Computed values

Ti3VSi4 (Pm), under 15 GPa; DFT-PBEsol; unit-cell edge length a: 4.804 Å; lattice constant b: 3.534 Å; c: 6.131 Å; D_calc: 4.896 g/cm^3; mean nearest-neighbour (NN) spacing: 2.390 Å; shortest bond length from Ti to its first coordination sphere: 2.440 Å
Ta2TiVC4 (C2/m), uniaxial [010] strain of +2%; DFT-PBEsol; unit-cell edge length a: 10.06 Å; lattice constant b: 3.136 Å; c: 5.302 Å; D_calc: 10.26 g/cm^3; mean nearest-neighbour (NN) spacing: 2.147 Å; shortest bond length from V to its first coordination sphere: 2.123 Å
LiI (Fm-3m), at 1 GPa; DFT-r2SCAN; unit-cell edge length a: 5.914 Å; D_calc: 4.298 g/cm^3; mean nearest-neighbour (NN) spacing: 2.957 Å; shortest bond length from I to its first coordination sphere: 2.957 Å; longest center-to-vertex distance in the I coordination polyhedron: 2.957 Å; dilatation ΔV/V: -3.976 %; vs lab value: LiI (cubic, Fm-3m) at ambient pressure: density 4.08 g/cm³; LiI (rock salt, Fm-3m) at ambient pressure: a = 6.06 Å (X-ray diffraction)
CdZnAsCl (R3m), under 0.5 GPa; DFT-PBEsol; unit-cell edge length a: 4.116 Å; c: 20.40 Å; D_calc: 4.796 g/cm^3; mean nearest-neighbour (NN) spacing: 2.491 Å; shortest bond length from As to its first coordination sphere: 2.380 Å; longest center-to-vertex distance in the As coordination polyhedron: 2.521 Å
NiAs-type PtSn (P63/mmc), -2% uniaxial strain along [1-100]; DFT-PBEsol; unit-cell edge length a: 4.078 Å; c: 5.448 Å; D_calc: 13.06 g/cm^3; mean nearest-neighbour (NN) spacing: 2.729 Å; shortest bond length from Sn to its first coordination sphere: 2.735 Å; longest center-to-vertex distance in the Sn coordination polyhedron: 2.740 Å; vs lab value: unstrained PtSn (NiAs type, P63/mmc): a = 4.1, c = 5.43 Å (composition may deviate from nominal); unstrained PtSn (niggliite, nickeline group, P63/mmc): density 13.18 g/cm³
RuNiCu (Fmm2), under 10 GPa; DFT-PBE; unit-cell edge length a: 2.706 Å; lattice constant b: 4.224 Å; c: 12.62 Å; D_calc: 10.28 g/cm^3; mean nearest-neighbour (NN) spacing: 2.445 Å; shortest bond length from Ru to its first coordination sphere: 2.492 Å
NbWTi2O8 (Immm), +3% uniaxial strain along [100]; DFT-r2SCAN; unit-cell edge length a: 6.014 Å; lattice constant b: 6.576 Å; c: 6.742 Å; D_calc: 6.233 g/cm^3; mean nearest-neighbour (NN) spacing: 1.983 Å; shortest bond length from Ti to its first coordination sphere: 1.980 Å
Fe2BSb (P21), +2.25% biaxial strain in the (001) plane; DFT-PBE; unit-cell edge length a: 4.169 Å; lattice constant b: 5.137 Å; c: 5.341 Å; D_calc: 7.115 g/cm^3; mean nearest-neighbour (NN) spacing: 2.169 Å; shortest bond length from Fe to its first coordination sphere: 1.974 Å